Calculated properties

[DFT-r2SCAN] F-modified Cl-Si(111) (originally one Cl on each top Si, 0.9 F/nm² in place of Cl), recoil ejection of F from the surface, T = 0 K, cell area A = 1.15 nm², outward recoil ⊥ surface, F bound to 1 surface Si, height −0.46 Å relative to the topmost atom: r(F–Si) of the bond to the substrate prior to the kick = 1.61 Å, Bader charge on the kicked F atom before the kick = -0.85 e
[DFT-r2SCAN] N_O near the a-SiO₂/a-InGaZnO₄ interface (model 2), at a depth of 3.5 Å in amorphous InGaZnO₄ from interface 1 (remark: one site in one model; the glass itself may hold the carrier; includes a wider rearrangement of the stack; an unsure charge correction; the same calculation in HSE06 missed its lab check): ε(+5/-1) − E_VBM, a-InGaZnO₄ = 1.22 eV
[r2SCAN ΔSCF on r2SCAN+rVV10 geometries] clean Cu(111) surface, Ta atom (in Cl4Ta; bonded to 4 Cl, and to 4 Cu of the surface) of the adsorbed product of the step TaCl5 → TaCl4* + Cl*, adsorbate coverage of 1.14 per nm² (remark: its lab check passed, but had no case like this; its calibration, in a metal, may not carry over; the product may have lower forms; less sure for a transition metal in a compound): Ta 4f7/2 binding energy (referenced to the Fermi level, calibrated to one measured line) = 24.39 eV
[r2SCAN+rVV10 on rev-vdW-DF2 geometries] bare tetragonal SrTiO3(001), TiO2-ended, ordered monolayer of the amine C8H19N (R-NH2 → RNH2*, R = octyl) (remark: this kind of calculation missed its lab check): coverage Γ with the lowest energy per adsorbed molecule (3.3 or 4.95) = 3.30 molecules/nm²
[HSE06-D3(BJ)//r2SCAN+rVV10] bare amorphous Al2O3, reaction AlCl3(PMe3)* + PMe3(g) → AlCl3(PMe3)2* at a top Al atom (originally bonded to 3 O), 1.11 nm² cell (remark: not checked against measurements; a state may be metastable; crowded by its periodic images; one patch of a glass that a learned potential made): reaction energy for uptake of the ligand = -0.41 eV
[HSE06 on r2SCAN geometries] V-doped SiGe (F-43m, 7.3×10²⁰ cm⁻³, 3.12% of Si sites substituted), ordered alloy supercell, periodic charge-neutral doping, pristine r2SCAN lattice constants, SOC not included (remark: this method missed its lab check): calculated doped-minus-undoped band gap difference using the host-like band edges = 0.067 eV
[PBEsol ΔSCF on r2SCAN+rVV10 geometries] uncovered, distorted (100) face of TaN in its cubic phase, N atom (bonded to H and 2 C, and to Ta of the surface) of intact adsorbed pyrrole, adsorbate coverage of 0.65 per nm² (remark: not checked against measurements; the thin slab distorts; the surface is metastable, as it has a lower form; the slab is probably too thin, so it may be 0.4 eV off): core-level N 1s binding-energy shift (relative to N bonded to H and 2 C in gaseous pyrrole, after adding the adsorbate-free surface's work function) = -2.67 eV
[r2SCAN with a full core hole] a-InGaZnO₄ (low density, 5.53 g/cc), O atom (of a hydroxyl; neighbours Ga at 1.94 Å (which has 4 O), Zn at 2.08 Å (4 O), Zn at 2.11 Å (4 O); H at 0.986 Å; 0.99 Å from the defect) at interstitial H (charge +1; as a hydroxyl; nearest metals Zn at 2.5 Å, Ga at 2.5 Å, Zn at 2.5 Å, Ga at 2.7 Å and Zn at 3.0 Å) (remark: such values missed their lab check; a learned potential made the glass): O K-edge NEXAFS onset shift referenced to the same atom without the defect = 2.28 eV, defect-induced shift of the same atom's O K-edge absorption centroid = 0.87 eV
[PBEsol on HSE06 geometries] Si(110) with an overlayer of SiO₂, Si dangling bond (backed by two O and one Si) with added SH (charge 0; 2.1 Å into the amorphous SiO2 from the interface; nearest its centre are S at 0.8 Å, H at 1.2 Å and Si at 1.5 Å) in a stack (remark: atoms' shifts narrowly missed their lab check; one small model of the interface): initial-state O 1s BE shift due to the defect for the atom with the 2nd highest of 3 distinct values 3.5 Å from its center = 0.16 eV, defect-induced initial-state O 1s binding-energy shift for one atom 3.5 Å from the defect center (highest value among 3 site types at that distance) = 0.27 eV, initial-state shift in the 2p binding energy of one silicon atom caused by the defect centered 3.5 Å away = 0.07 eV, initial-state shift in the 1s binding energy of one oxygen atom caused by the defect centered 3.6 Å away = -0.05 eV, initial-state shift in the 2p binding energy of one silicon atom caused by the defect centered 3.8 Å away = 0.04 eV, initial-state shift in the 2p binding energy of one silicon atom caused by the defect centered 3.9 Å away = 0.07 eV
[PBEsol on r2SCAN geometries] cubic HfC in Fm3̄m, Ruᵢ (remark: not checked against measurements): heat of solution of Ru from bulk ruthenium = 8.79 eV
[PW6B95-D3(BJ)//ωB97X-D3(BJ)] gas-phase reaction CoCp(CO) + Si(OOH)(OSiH3)3 → CoH(OOSi(OSiH3)3)Cp(CO), second reactant: a molecular model of a hydroperoxide; surface modeled: silica (remark: not checked against measurements): enthalpy change of the reaction at 298 K = -4.4 kJ mol⁻¹
[r2SCAN+rVV10 + transition-state theory with a kT/h prefactor] non-defective Si-N bond near the Si₃N₄-on-Al₀.₂₅Ga₀.₇₅N interface (polar faces), 1.1 Å into the amorphous Si3N4 from interface 2, the N face, (000-1), of Al0.25Ga0.75N against Si3N4, total charge 0, reaction: Si-N + H2O → Si-OH + H-N (remark: one path at one site in one model; the bonds that change differ from those named; an end point may not be fully relaxed; may include a change elsewhere in the stack; more than one step, with one saddle converged; not checked against measurements): log₁₀ of the forward reaction rate (s⁻¹) including zero-point energy at 125 °C = -11.3, log₁₀ of the forward reaction rate (s⁻¹) including zero-point energy at 400 °C = -1.2
[DFT-HSE06] ferroelectric orthorhombic HfO₂, (V_O + F_O) complex, charge 0, spin 1/2, on the O site with 3 Hf at a mean 2.10 Å and the O site with 4 Hf at a mean 2.18 Å, about C1 symmetry, nucleus: O with 3 Hf at 2.03 to 2.12 Å, 4.37 Å from the atom with the most spin (remark: the electron may be partly the host's own): smallest-magnitude principal value of the ¹⁷O hyperfine tensor = -4.03 MHz, principal component of A(¹⁷O) with the second-largest magnitude = -4.29 MHz, principal component of A(¹⁷O) with the largest absolute value = -9.79 MHz, core spin-polarisation contribution to A_iso(¹⁷O) = 1.21 MHz
[G0W0@ωB97X-D3(BJ)//ωB97X-D3(BJ)] gaseous TaF4(SMe), name: tetrafluoro(methanethiolato)tantalum (remark: not checked against measurements): binding energy of occupied level 13, counted from the highest, with levels of like energy grouped = 16.8 eV, binding energy of occupied level 14, counted from the highest, with levels of like energy grouped = 17.1 eV, binding energy of occupied level 15, counted from the highest, with levels of like energy grouped = 17.2 eV, binding energy of occupied level 16, counted from the highest, with levels of like energy grouped = 17.6 eV, binding energy of occupied level 17, counted from the highest, with levels of like energy grouped = 20.9 eV, binding energy of occupied level 18, counted from the highest, with levels of like energy grouped = 24.9 eV
[a collision-limit estimate on CCSD(T)//PBE0-D3(BJ)] gas-phase reaction V(nPr)Cl3 → VCl3 + nPr (remark: not checked against measurements; the program warned about an electronic state): log10 of an upper bound on the high-pressure rate constant in s⁻¹ at 200 °C = -1.0, log10 of an upper bound on the high-pressure rate constant in s⁻¹ at 300 °C = 2.6, log10 of an upper bound on the high-pressure rate constant in s⁻¹ at 400 °C = 5.1
[optB88-vdW on rev-vdW-DF2 geometries] clean RuAl(110) surface, ordered monolayer of the carboxylic acid C5H10O2 (R-COOH → RCOO* + ½ H2, R = butyl) (remark: this kind of calculation missed its lab check; r2SCAN+rVV10's magnetism here may be an artefact): packing density with the lowest energy per molecule among 3.19, 3.99 and 5.32 = 3.19 molecules/nm²
[r2SCAN molecular dynamics] molybdenum (110) with 0.5 monolayer of adsorbed oxygen in threefold hollow sites, forming a (2×1) superstructure, one impact of a neutral 15 eV Ar atom, incident along the normal, on a line that passes 0.97 Å from Mo 0.1 Å below the top and 1.70 Å from Mo at the top, slab at 0 K, depths below the host's highest atom, negative above it (remark: one trajectory, not a mean): ΔE_pot at 52.7 fs = 5.71 eV, ΔE_pot at 67.5 fs = 5.72 eV, ΔE_pot at 81 fs = 6.68 eV, ΔE_pot at 94.1 fs = 6.53 eV, ΔE_pot at 107 fs = 6.72 eV, ΔE_pot at 119.9 fs = 7.25 eV
[PBEsol on r2SCAN geometries] zirconium in place of an palladium atom in amorphous Pd₈₀Si₂₀, averaged over the different sites (remark: not checked against measurements; a learned potential made the glass): substitution energy with bulk Zr and bulk Pd as reference states = -1.47 eV
[DFT-r2SCAN] interstitial W in amorphous GeS₂, net charge +1, Fermi energy at midgap, cell average over ground-state sites (remark: not checked against measurements; a learned potential made the glass; charge or spin leaves the guest in some cells; the guest binds to a flaw of the glass in some cells; an electronic state is unsure): incorporation energy with respect to bulk W = -0.38 eV, incorporation energy relative to an isolated W atom = -8.30 eV
[harmonic transition-state theory on RPBE//rev-vdW-DF2] reaction RhCl(PF₃)₂* + Al* → Rh(PF₃)₂* + AlCl* on the Rh(100) surface (remark: a ligand is bound by another atom than usual; the barrier may be far too high, as the path may not begin at the reactant's lowest pose): base-10 logarithm of the per-site reverse rate constant in s⁻¹ at 300 °C and unit coverages = 5.0
[DFT-HSE06] zinc-blende GaP, P_Ga, charge +1, spin 1/2, about C3v symmetry, nucleus: P with 3 Ga at 2.34 to 2.35 Å and 1 P at 2.57 Å, with the most spin: Voronoi spin population of the atom = 0.396 electrons, l = 0 projected spin population in the atom's PAW sphere = 0.035 electrons, p contribution to the site's PAW-sphere spin magnetisation = 0.208 electrons, d-projected spin magnetization within the atom's PAW sphere = 0.002 electrons
[DFT-r2SCAN] MgZnO2 in Pmc21, Ru on Mg's site, an ordered alloy: nearest-neighbour Ru–O distance, charge state 0 = 2.05 Å, distance of the Ru atom from the lattice site, charge 0 = 0.33 Å
[harmonic transition-state theory on optB88-vdW//rev-vdW-DF2] the reaction SiHCl3* → SiCl3* + H* on Si-terminated Mo3Si(110) precovered with 16.3 O per nm², 1.35 nm² cell (remark: the same calculation in rev-vdW-DF2 missed its lab check on clean surfaces' barriers; the surface itself rearranges; the layer rearranges into a lower form than its reference; counts from the reactant's rearranged layer; the top may be too high, as its layer is in a higher form than the reactant's; the search may have missed a lower arrangement of the layer; may include a further rebuilding of the surface; only an estimate, as no saddle converged; may be too fast, as any rise to the separated fragments isn't counted): log10(kf/s⁻¹) at 200 °C = 0.5, log10(kf/s⁻¹) at 300 °C = 2.6, log10(kf/s⁻¹) at 400 °C = 4.1
[r2SCAN+rVV10] O vacancy near the interface of amorphous Al₂O₃ on single-layer MoS₂, 6.2 Å into the amorphous Al2O3 from interface 1, total charge +1, reaction: H in the O vacancy → the vacancy + H on a nearby anion (remark: one path at one site in one model; only H's modes are counted; not checked against measurements): ZPE correction to the forward barrier (H) = -0.041 eV, zero-point energy correction to the forward activation energy, with deuterium = -0.029 eV, ΔZPE of the reverse barrier with hydrogen = -0.169 eV, ZPVE correction to the reverse reaction barrier with D = -0.120 eV, zero-point energy correction to the reaction energy, with hydrogen = 0.128 eV, reaction-energy shift from zero-point motion for ²H = 0.090 eV
[G0W0@ωB97X-D3(BJ)//ωB97X-D3(BJ)] gaseous TaCl3(OiPr)2, name: trichlorodiisopropoxotantalum (remark: not checked against measurements): binding energy of occupied level 7, counted from the highest, with levels of like energy grouped = 12.1 eV, binding energy of occupied level 8, counted from the highest, with levels of like energy grouped = 12.2 eV, binding energy of occupied level 9, counted from the highest, with levels of like energy grouped = 12.5 eV, binding energy of occupied level 10, counted from the highest, with levels of like energy grouped = 12.7 eV, binding energy of occupied level 11, counted from the highest, with levels of like energy grouped = 13.2 eV, binding energy of occupied level 12, counted from the highest, with levels of like energy grouped = 13.4 eV
[r2SCAN ΔSCF on r2SCAN+rVV10 geometries] bare Pt(111), surface Pt atom (bonded to 9 Pt, and to Si of the adsorbate; 0.1 Å above the adsorbate-free surface's top heavy atom; one of 2 alike) beside reacted SiH3(NiPr2) (split into C6H14NSi (on Pt) and 3 × H (on Pt)), coverage 0.94 per nm² (remark: its lab check passed, but had no case like this; other products may be lower): Pt 4f7/2 binding energy (referenced to the Fermi level, calibrated to one measured line) = 71.37 eV, XPS chemical shift of Pt 4f7/2 from the substrate component = 0.31 eV, initial-state part of BE(Pt 4f7/2) − BE(substrate Pt 4f7/2) = -0.10 eV, ΔBE_final(Pt 4f7/2) vs. substrate peak = 0.41 eV
[DFT-r2SCAN] amorphous Ga-Zn oxide (Ga:Zn = 1:1), O atom (bonded to 1 Ga and 2 Zn; 2.90 Å from the defect) at an O vacancy holding one H (charge -1; as H on metal; the missing O was bonded to 2 Ga and 1 Zn; nearest metals Ga at 1.2 Å, Ga at 1.7 Å, Zn at 2.7 Å, Ga at 3.5 Å and Zn at 3.6 Å) (remark: not checked against measurements; a learned potential made the glass; metals trap two of the electrons; without the cell's charged background, about 0.2 eV higher per unit of positive charge; with the core hole its sign may differ): initial-state contribution to the O 1s binding energy shift from the average over O atoms in the defect-free film = -0.45 eV, O 1s BE shift (initial state only, same atom, defective minus pristine) = 0.05 eV
[PBEsol on r2SCAN+rVV10 geometries] a shorted capacitor of polar (Pca21) Hf0.5Zr0.5O2 (001) between Mo(110) electrodes, 8 cation planes thick, ordered alloy, bcc Mo strained to fit the film, abrupt single-domain model, polarization counted from cubic fluorite, with Sr in place of all the outermost cations and 1 O removed for each outermost cation at its top interface (remark: not checked against measurements): difference in average electron barrier height of the two interfaces (polarization up minus down) = 0.37 eV, energy difference between polarization states (up minus down) = -0.23 J/m^2
[rev-vdW-DF2 with HSE06 band edges] cubic InAl₃As₄ in P4̄3m, Be_In, ordered compound, μi set to the pure elements (remark: not checked against measurements): defect formation energy at mid-gap = -0.16 eV, energetically most favorable charge state, Fermi level halfway between VBM and CBM = -1 e
[DFT-r2SCAN] cubic RuSi in Pm3̄m, tin diffusion via vacancies, from Sn_Ru plus V_Ru, ground-state pair has Sn moved to the Si sublattice, rich-limit chemical potentials from the elements or vanishing vacancy formation energy, competing compounds neglected (remark: this method missed its lab check; may not be converged with the cell's size; an upper bound; diffusion in real samples may be far faster): diffusion activation energy at the equilibrium vacancy concentration under Ru-rich conditions = 3.70 eV, diffusion activation energy at the equilibrium vacancy concentration under Si-rich conditions = 3.43 eV
[r2SCAN+rVV10] polar orthorhombic (Pca21) HfO2 with Ca on 3.12% of the cation sites, compensating vacancies on 1.56% of the O sites and uncompensated vacancies on 1.56% of the O sites, stress-free, one quasi-random Hf31CaO62 cell, single domain, axis 1 the long one and 3 along the polarization as counted from fluorite (remark: not checked against measurements): piezo coefficient d33 = -2.4 pm/V, piezo coefficient d31 = -1.7 pm/V, piezo coefficient d32 = -2.0 pm/V, piezo coefficient d15 = -2.0 pm/V, piezo coefficient d24 = 6.8 pm/V, effective thin-film piezoelectric constant d33,f, clamped in plane, along c = -3.57 pm/V
[optB88-vdW//rev-vdW-DF2] reaction IrCp(CO)2* → Ir(CO)2* + (Cp)* on Ir(111) (remark: the same calculation in rev-vdW-DF2 missed its lab check; an adsorbate's ring lies on the surface, and has nearly left its metal): reaction barrier measured from the adsorbed reactant = 0.43 eV